When the (001) surface of tetragonal In1 Mo2 Ti1 (P4/nmm, no. 129) is calculated with r2SCAN meta-GGA, the surface energy γ is 0.29 J m-2.
When the (111) surface of cubic Dy2Ti2O7 (dysprosium titanate) (Fd-3m, no. 227) is calculated with r2SCAN meta-GGA (remark: may be polar), the surface energy γ is 1.46 J m-2.
When the (100) surface of orthorhombic Os3 Re1 Sc2 Ta1 Zr1 (Pmm2, no. 25) is calculated with r2SCAN meta-GGA, the surface energy γ is 2.60 J m-2.
When the (010) surface of Mg9Be (Pmmn) is calculated with r2SCAN meta-GGA, the surface energy γ is 0.60 J m-2.
When the (22-1) surface of LaScW2N6 (C2/c) is calculated with r2SCAN meta-GGA, the surface energy γ is 1.13 J m-2.
We ran r2SCAN meta-GGA on the (101) surface of Mg2Zn (Ibam) and found that its surface energy γ is 0.86 J m-2.
We ran r2SCAN meta-GGA on the (101) surface of tetragonal Ba3 Ge1 O5 (I4/mcm, no. 140) and found that its surface energy γ is 0.74 J m-2.
When the (11-1) surface of monoclinic Pb2Ta2O7 (lead pyrotantalate) (P2/c, no. 13) is calculated with r2SCAN meta-GGA, the surface energy γ is 0.68 J m-2.
When the (120) surface of tetragonal Al1 As8 In9 Sb2 (P-4, no. 81) (different surface termination) is calculated with r2SCAN+rVV10, the surface energy γ is 0.75 J m-2.
We ran r2SCAN meta-GGA on the (010) surface of Y5Ni10Al2 (Cm) (no spin) and found that its surface energy γ is 1.69 J m-2.
When the (001) surface of tetragonal Ni1 Os3 Rh2 Ta2 (P-4m2, no. 115) (without spin polarization) is calculated with r2SCAN meta-GGA, the surface energy γ is 3.14 J m-2.
We ran r2SCAN meta-GGA on the (001) surface of CuHgTeBr (Pmma) and found that its surface energy γ is 0.13 J m-2.
When the (10-12) surface of trigonal N3 Na1 Zr2 (P-3m1, no. 164) is calculated with r2SCAN meta-GGA, the surface energy γ is 1.25 J m-2.
We ran r2SCAN+D4 on the (023) surface of orthorhombic Al2 Ga1 Te3 (Cmc2_1, no. 36) (remark: may be polar) and found that its surface energy γ is 0.41 J m-2.
When the (010) surface of orthorhombic Cu2S (copper(I) sulfide) (Cmcm, no. 63) is calculated with r2SCAN meta-GGA, the surface energy γ is 0.36 J m-2.
We ran r2SCAN meta-GGA on the (111) surface of PaTaC2 (Pnma) and found that its surface energy γ is 2.49 J m-2.
When the (021) surface of monoclinic Ag1 Au1 Se1 (C2/m, no. 12) is calculated with r2SCAN meta-GGA, the surface energy γ is 0.34 J m-2.
When the (110) surface of Cu3SbTe4 (I-42m) is calculated with r2SCAN+rVV10, the surface energy γ is 0.43 J m-2.
We ran r2SCAN meta-GGA on the (11-21) surface of trigonal Au11 Bi6 Re1 Sb12 Te6 (P-3, no. 147) (remark: perhaps lowered by a distortion) and found that its surface energy γ is 0.44 J m-2.
We ran r2SCAN meta-GGA on the (001) surface of monoclinic Cd6 Mg14 Se35 Te1 Zn14 (Cm, no. 8) and found that its surface energy γ is 0.60 J m-2.
We ran r2SCAN+rVV10 on the (111) surface of orthorhombic Tl2WO4 (thallium tungstate) (C222_1, no. 20) and found that its surface energy γ is 0.36 J m-2.
When the (13-2) surface of monoclinic Al1 Ba1 Mg2 Sb3 (C2/m, no. 12) is calculated with r2SCAN+rVV10, the surface energy γ is 0.57 J m-2.
When the (0001) surface of rhombohedral K1 La1 Te2 (R-3m, no. 166) is calculated with r2SCAN meta-GGA (remark: may be polar), the surface energy γ is 0.83 J m-2.
When the (110) surface of monoclinic Pt1 Te4 (P2/m, no. 10) is calculated with r2SCAN+rVV10, the surface energy γ is 0.38 J m-2.